DFT results

LaCo₃SiB [P6/mmm] / r2SCAN+SOC / orbital moments (spins along a, Co): 0.009 μB
VCo₄Pt [P6/mmm] / r2SCAN+SOC / orbital moments (spins along c, V): -0.017 μB / orbital moments (spins along c, Co): 0.060 μB / orbital moments (spins along c, Pt): 0.048 μB / orbital moments (spins along a, V): -0.021 μB